| Crystal | Symmetry | Case | Method | Remark | Result | lab value |
|---|---|---|---|---|---|---|
| tungsten molybdenum carbide WMo2C3 | P-6m2 | neutral N in an interstitial position (N_i), periodic cell with 24 atoms | r2SCAN | - | DOS within ~0.4 eV of E_F 0.175 states/eV per atom | - |
| elemental silver | - | (0001)-oriented slab, approximately 14 Å thick, with Ni on the outermost Ag sites | LDA | - | DOS within ~0.2 eV of E_F 1.217 states/eV per atom; near-E_F spin polarization -70.42 % | - |
| ordered Sn0.25Ge0.25Si0.5O2 | Cmmm | In at the Ge position (InGe), 1 out of 4 | SevenNet-l3i5+D3(BJ) (machine-learned potential) | - | ΔE_sub 1.78 eV | - |
| ordered Hf0.5Zr0.5As | P-6m2 | Sn at the As position (SnAs) (next to 6 Zr), 1 out of 16 | MACE-MPA-0 (machine-learned potential) | - | ΔE_sub 1.41 eV | - |
| indium gallium magnesium oxide InGaMgO4 | R3m | (11-20) facet, 6.7 Å thick film | PBEsol | - | valence band maximum below the vacuum level 6.13 eV | - |
| BiSbS3 | Cm | 2D form, 1 layer thick | PBE+D3(BJ) | - | hole effective mass m_h* harmonically averaged over directions 1.467 m₀ | - |
| iron cobalt nickel boride FeCoNi2B2 | Fmm2 | - | PBEsol | - | a-axis length 4.160 Å; unit-cell edge length b 7.038 Å; cell length c 6.972 Å; theoretical density 8.258 g/cm^3; average nearest-neighbor distance 2.105 Å; min. internuclear distance 2.080 Å | - |
| rhombohedral Sb | R-3m | (0001) surface, 18.4 Å film | PBEsol+SOC | doubtful: it includes the strain energy of another functional's geometry | γ_surf 0.28 J/m2 | - |
| gamma-lithium metaaluminate | - | (001) facet, 14.1 Å thick film | RPBE | doubtful: it includes the strain energy of another functional's geometry | γ_surf 1.65 J/m2 | - |
| PdNiSi2 | - | (010) film, about 11 Å thick (on the ordered crystal's own axes) | RPBE | - | DOS within ~0.2 eV of E_F 0.396 states/eV per atom | - |
| KNaH2S2 | Pm | neutral K interstitial, 36-atom cell, from the pure elements | r2SCAN | doubtful: it includes the strain energy of another functional's geometry | defect formation enthalpy ΔH_f 0.73 eV | - |
| C49 titanium disilicide | - | (100) facet, 5.3 Å thick film | optB88-vdW | doubtful: it includes the strain energy of another functional's geometry | γ_surf 2.15 J/m2 | - |
| epsilon-manganese metal | - | (0001) facet, 16.1 Å thick film | PBEsol | doubtful | DOS within ~0.2 eV of E_F 1.131 states/eV per atom | - |
| InSbSTe2 | R3m | P at the Te position (PTe) (6-fold site), 1 out of 14 | PBE+D3(BJ) | - | a-axis length 4.196 Å; cell length c 27.11 Å; mean dopant-site bond length (CN = 6) 2.833 Å; ΔV/V (per-atom volumes) -1.810 % | - |
| NaLiNb2O6 | R3 | neutral O vacancy (4-fold site), 40-atom cell | HSE06@PBE | - | calculated width of the largest electronic gap close to E_F 4.067 eV; calculated energy gap between occupied and unoccupied states 0.618 eV | - |
| pyrite-type copper disulfide | - | (001) facet, 8.6 Å thick film | PBE | doubtful: it includes the strain energy of another functional's geometry | γ_surf 0.10 J/m2 | - |
| 2H-molybdenum ditelluride | - | 2D form, 1 layer thick | rev-vdW-DF2 | - | valence band maximum below the vacuum level 5.06 eV | MoTe2 (P63/mmc): ionisation energy 4.9 eV ((0001) face, photoemission) |
| Zr2TiC3 | Immm | (001) surface, 4.9 Å film | PBE | - | work function 3.32 eV | - |
| TiS3 | P21/m | neutral Ti vacancy, 32-atom cell, Ti-rich | r2SCAN+D3(BJ) | - | defect formation enthalpy ΔH_f 7.59 eV | - |
| intermetallic WRh3 | P63/mmc | (0001) facet, 8.7 Å thick film | PBE | - | γ_surf 2.58 J/m2 | - |
| rock-salt indium(III) arsenide | - | (001) facet, 17.3 Å thick film | LDA | - | work function 4.83 eV | InAs (phase not stated): work function 4.5 eV (2e+17 carriers per cm³, 4 K, electron field emission) |
| silver bismuth oxide Ag2BiO3 | Pc | Hg at the Ag position (HgAg) (site 1 of 4), 1 out of 8 | PBEsol | - | a-axis length 6.108 Å; unit-cell edge length b 6.211 Å; cell length c 11.52 Å; ΔV/V (per-atom volumes) 2.272 % | - |
| TiTaCoAl3 | Amm2 | (010) surface, 3.8 Å film | LDA | - | work function 3.81 eV | - |
| aluminum gallium nitride AlGa2N3 | Cmc21 | - | SevenNet-l3i5+D3(BJ) (machine-learned potential) | - | formation enthalpy -0.92 eV per atom | - |